First-principles data

Task: estimate the DFT-LDA result for the (100) facet of CuZrGeAs (No. 129) (3.7 Å thick film) (remark: doubtful: it includes the strain energy of another functional's geometry).
Answer: surface formation energy 1.58 J/m²

Task: estimate the DFT (PBEsol) result for MnSc3C3 (No. 63).
Answer: formation enthalpy -0.51 eV atom⁻¹

Task: estimate the r2SCAN meta-GGA result for the Ag_Mo defect in MoTiNb2C4 (No. 119) (1 in every 4 substituted).
Answer: a-axis lattice constant 4.436 Å, c-axis lattice parameter 8.862 Å, average of the 6 shortest interatomic distances from the doping site 2.319 Å and relative change in mean atomic volume 1.519 %

Task: estimate the DFT (PBEsol) result for SnAu2SrSe3S (No. 1).
Answer: volume per atom 26.6 Å^3/atom

Q: What does r2SCAN meta-GGA give for Al substituting for Zn in YCuZn (P31m) (1 in 9)?
A: The a-axis lattice constant is 7.049 Å, the c-axis lattice parameter is 3.887 Å, the average of the 12 shortest interatomic distances from the doping site is 2.955 Å and the relative change in mean atomic volume is 0.331 %.

Q: What does DFT-LDA give for ordered PbSbO2I0.5Cl0.5 (No. 38)?
A: The formation enthalpy is -1.34 eV atom⁻¹.

Q: What does DFT-LDA give for the neutral V_O defect (site 2 of 3) in a sheet of arsenious oxide (20-atom host supercell)?
A: The ionisation energy is 5.33 eV.

Q: What does r2SCAN meta-GGA give for the neutral V_O defect (3-fold site) in IrSc6O12 (No. 148) (38-atom host supercell) (remark: doubtful)?
A: The calculated largest energy gap near the Fermi level is 1.517 eV.

Q: What does SevenNet-0 (machine-learned potential) give for the neutral V_F defect in IrAg2F6 (No. 162) (27-atom host supercell, chemical potentials taken from the elemental phases)?
A: The formation enthalpy is 2.95 eV.

Q: What does TPSS give for the Au_Pt defect (site 2 of 2) in PdPt4V5 (No. 123) (25% Au-doped)?
A: The near-Fermi-level density of states (DOS, window half-width ≈ 0.4 eV) is 0.937 states/eV per atom.

Task: estimate the r2SCAN meta-GGA result for Mn substituting for Cd (site 1 of 3) in MgCd5Te6 (R3) (1 in 10).
Answer: M_tot per cell 5 μB and maximum site-projected spin moment 4.534 μB

Q: What does HISS+SOC give for BiSn3In (No. 11)?
A: The calculated bandgap is 0.00 eV.

Task: estimate the HISS result for a film, in (010) orientation, of InTl4I5 (t ≈ 10 Å, outermost In atoms replaced with Au).
Answer: calculated minimum direct band gap 2.208 eV

Q: What does HSE12s give for the (101) facet of ordered TiIn0.8Al0.2 (No. 123) (8.7 Å thick film) (remark: doubtful: it includes the strain energy of another functional's geometry)?
A: The surface formation energy is 1.77 J/m².

Q: What does HSE06 hybrid DFT give for a neutral Se vacancy (site 2 of 2) in MoSeTe (P-3m1) (36-atom cell)?
A: The calculated E_LUMO − E_HOMO is 0.000 eV.

Task: estimate the DFT-LDA result for the neutral V_Na defect in sodium iodate (No. 62) (40-atom host supercell, chemical potentials taken from the elemental phases) (remark: doubtful: it includes the strain energy of another functional's geometry).
Answer: formation enthalpy 5.06 eV